| Formula | Case | Theory | Remark | Only stable defect charge [e] |
|---|---|---|---|---|
| Si | defect pair of interstitial hydrogen and tellurium on a lattice site (Hᵢ–Te_Si) | HSE | shallow levels aren't counted | 1 |